First-principles data

| crystal | space group | system | functional | remark | result | observed |
|---|---|---|---|---|---|---|
| C3H6S | #14 | at 1.5 GPa | r²SCAN+D3(BJ) | doubtful | m_e* 2.62 mₑ | - |
| In3Al2P3Sb2 | #44 | on the lattice of In3Al2As3Sb2 | HSE | - | onset energy of strong light absorption (abs. coeff. 10/μm) 2.204 eV; optical reflectance for 589 nm light 34.10 %; refractive index n (λ = 589 nm) 3.767; extinction coefficient k at 589 nm 0.372; refractive index n (λ = 193 nm) 1.229; extinction coefficient k at 193 nm 2.361 | - |
| CsGdSeS | #10 | - | r²SCAN0 | - | calculated band gap 3.40 eV | - |
| SnMnCrO6 | P312 | - | r²SCAN | - | calculated band gap 0.00 eV | - |
| HfRe2S3Se2Te | #8 | -2.4% biaxial strain in the (001) plane, other dimensions held | rev-vdW-DF2 | doubtful | directionally averaged hole effective mass (harmonic mean) 1.640 mₑ | - |
| YTeS | Cm | - | SCAN+rVV10 | - | directionally averaged hole effective mass (harmonic mean) 0.949 mₑ | - |
| TaW2SnS8 | #156 | +1% uniaxial strain along [11-20] | r²SCAN+D3(BJ) | - | unit-cell edge length a 3.306 Å; lattice parameter c 24.51 Å; theoretical density 6.569 g/cm^3; average nearest-neighbour interatomic distance 2.460 Å; minimum distance from Sn to its nearest neighbors 2.516 Å; maximum distance from Sn to its first-shell neighbors 2.524 Å | - |
| ErV2 | P6/mmm | - | MS-PBEl | - | Fermi-surface average of v_F 2.551 10⁵ m/s; spin polarization P close to the Fermi level -16.77 %; max. atomic spin moment m_s 2.705 Bohr magnetons | - |
| Mn2Fe3AlS8 | #166 | - | PET-OMat-S (machine-learned potential) | - | frequency of the lowest Γ-point optical mode (negative values denote imaginary frequencies) 106.0 cm⁻¹ | - |
| SrAu2GeS2Se2 | #1 | - | SevenNet-0 (machine-learned potential) | doubtful: it relaxed to a cell whose proportions differ from the given one's by over 8% | E_f -0.70 eV atom⁻¹ | - |
| NbCoSi | Imma | - | MACE-MPA-0 (machine-learned potential) | - | frequency of the lowest Γ-point optical mode (negative values denote imaginary frequencies) 148.1 cm⁻¹ | - |
| cubic BaTiO3 | Pm-3m | -2.4% biaxial strain in the (001) plane, other dimensions held | HSE | - | calculated band gap 3.26 eV | unstrained BaTiO3 (Pm-3m): band gap = 3.41 eV (thermal gap from high-temperature equilibrium conductivity (above 600 C), conductivity minimum vs PO2) |
| NiFe8Pt | #65 | - | PET-OMat-S (machine-learned potential) | without LO-TO splitting | highest-frequency Γ mode without LO–TO splitting 294 cm⁻¹ | - |
| Cu3NO4 | #164 | - | r²SCAN+D3(BJ) | doubtful | E_f -0.12 eV atom⁻¹ | - |
| In2Sc3GaN6 | #6 | - | WC | - | E_f -1.17 eV atom⁻¹ | - |
| IrAg2CuAl4 | #156 | - | vdW-DF-C09 | doubtful: it includes the strain energy of another functional's geometry | E_f -0.29 eV atom⁻¹ | - |